DFT results

r2SCAN, at 300 K with vibrations run on WTcSb in F-43m, cubic finished: mean atomic volume at T = 300 K (r²SCAN, lattice vibrations included) = 19.23 Å^3/atom
r2SCAN, at 300 K with vibrations run on AlPaO4 in I4_1/amd, tetragonal finished: mean atomic volume at T = 300 K (r²SCAN, lattice vibrations included) = 12.90 Å^3/atom